First-principles data

DD-PBE0 on HSE06 geometries run on wurtzite aluminium nitride [P63mc], Hf_Al-S_N pair, charge 0, spin 1, about C3v symmetry, nucleus: Al with 4 N at 1.86 to 1.96 Å, 2.78 Å from the atom with the most spin, mean of 3 alike finished: quadrupole coupling eQVzz/h of ²⁷Al = -4.37 MHz, net spin on the atom (in its Voronoi cell) = 0.045 electrons
PBEsol on HSE06 geometries run on α-aluminum(III) oxide, Hf_Al-V_O pair, charge 0, spin 1/2, about C1 symmetry, nucleus: Al with 5 O at 1.81 to 2.02 Å, 2.69 Å from the atom with the most spin finished: quadrupole coupling eQVzz/h of ²⁷Al = -7.54 MHz, net spin on the atom (in its Voronoi cell) = 0.139 electrons